Computed values

The (110) face of TiHfCN (space group P4/mmm) (film 4.5 angstroms in thickness) was studied in GGA-PBE, where its density of states within about 0.2 eV of the Fermi level equals 0.324 states/eV per atom.
The (10-10) face of delafossite PdCoO$_{2}$ (film 5.8 angstroms in thickness) was studied in PW91, where its density of states within about 0.2 eV of the Fermi level equals 0.756 states/eV per atom.
Within r2SCAN+D3(BJ), the (10-11) face of ThAg$_{2}$ (space group P6/mmm) (film 10.3 angstroms in thickness) is found to have a density of states within about 0.2 eV of the Fermi level of 0.774 states/eV per atom.
When CoNi3 (Fm-3m) is measured, the ordered moment is 1.9 μB (for Co, neutron diffraction). CoNi$_{3}$ (space group I4/mmm) was studied in GGA-PBEsol, where its density of states within about 0.2 eV of the Fermi level equals 1.281 states/eV per atom, its mean Fermi velocity equals 2.569 10⁵ m/s, its spin polarisation near the Fermi level equals -74.77 % and its largest spin moment on one atom equals 1.689 μB.
Within GGA-PBEsol, the (001) face of orthorhombic palladium monogermanide (film 12.4 angstroms in thickness) (remark: doubtful) is found to have a density of states within about 0.2 eV of the Fermi level of 0.405 states/eV per atom.
A sheet of NbMoS4 (space group Cm) (2 layers) was studied in r2SCAN+rVV10, where its density of states within about 0.2 eV of the Fermi level equals 0.446 states/eV per atom.
Within r²SCAN, the (001) face of CrB-type ZrNi (film 6.0 angstroms in thickness) is found to have a density of states within about 0.2 eV of the Fermi level of 0.970 states/eV per atom.
The (11-20) face of ZrMoN$_{2}$ (space group P-6m2) (film 4.5 angstroms in thickness) was studied in GGA-PBEsol, where its density of states within about 0.2 eV of the Fermi level equals 0.645 states/eV per atom.